Computed values

crystal & space group & case & theory & result & experiment \\
\hline
Al2SeS & P-6m2 & - & PET-MAD-S 1.6+D3(BJ) (machine-learned potential) & lowest optical-branch frequency at the BZ center (negative for an imaginary mode) 16.19 1/cm & - \\
KScPBr & R3m, #160 & - & MACE-MPA-0 (machine-learned potential) & lowest optical-branch frequency at the BZ center (negative for an imaginary mode) 73.14 1/cm & - \\
MnFe6Pt & P4/mmm & -1% uniaxial strain along [110] & GGA-PBEsol & magnetic moment 2.14 μB per atom & - \\
fcc Mg & - & - & GGA-PBE & B0 35 GPa & Mg (P63/mmc): bulk modulus 35.4 GPa (isothermal) \\